DFT results

Formula & Space group & Case & Functional & Energy relative to the unstrained structure [meV atom⁻¹] & Mean biaxial stress (tension positive) [GPa] \\
\hline
wurtzite CdS & - & +1.5% biaxial strain in the (0001) plane & PBEsol+D3 & 3.194 & 1.347 \\
Ba2Sn3O8 & C2/m & +1.5% biaxial strain in the (001) plane & r2SCAN+D3(BJ)-ATM & 2.923 & 1.907 \\